1. Ge2S3Se, P substituting for Se in a sheet, 1 in 6: DFT-PBEsol calculated HOMO-LUMO gap 0.000 eV
2. ZrGeO4 (zirconium orthogermanate) (space group I4_1/a), Ga-on-Ge substitution, 1 out of 4: PBEsol0 calculated HOMO-LUMO gap 0.000 eV, total magnetic moment per cell 1 Bohr magnetons, largest local spin magnetic moment μ_spin 0.125 Bohr magnetons
3. Ge7Si5 (space group P3m1), B-on-Si substitution (site 4 of 5), 1 out of 15: rev-vdW-DF2 calculated HOMO-LUMO gap 0.000 eV
4. In2GaAlSb4 (space group P-4m2), neutral Ga-on-Sb antisite (next to 2 Ga and 2 In), 32-atom supercell: DFT-r2SCAN calculated HOMO-LUMO gap 0.000 eV
5. In2PN (space group P-4m2), Si-on-P substitution, 1 out of 8: HSE03 (remark: doubtful: the step to a band edge, which was taken from another method's bands, may not hold here) calculated HOMO-LUMO gap 0.000 eV
6. ZrSnS4 (space group P3m1), I-on-S substitution (site 3 of 8), 1 out of 24: DFT (LDA) calculated HOMO-LUMO gap 0.000 eV
7. Al6P4AsSb (space group Cm), neutral P monovacancy (site 4 of 4), 36-atom supercell: DFT-PBEsol calculated HOMO-LUMO gap 0.000 eV
8. Ge3Si (space group P3m1): GFN1-xTB (tight binding) calculated HOMO-LUMO gap 0.164 eV